First-principles data

* TaSi₂ (tantalum disilicide) in P6₂22, #180, N interstitial migration, at the highest saddle for diffusion within the (001) plane, N next to 1 Si and 2 Ta: r2SCAN lower N vibrational frequency ħω normal to the jump path in a rigid host lattice 84 meV, higher vibrational energy ħω of N perpendicular to the migration path (host atoms fixed) 87 meV
* Re (rhenium) in P6₃/mmc, #194, N at a vacancy trap site, N next to 5 Re: r2SCAN lowest of the three local vibrational mode energies of N (host atoms fixed) 51 meV, ħω_2 of N in the frozen host (ω1 ≤ ω2 ≤ ω3) 80 meV, highest N vibrational frequency ħω in the rigid-lattice approximation 82 meV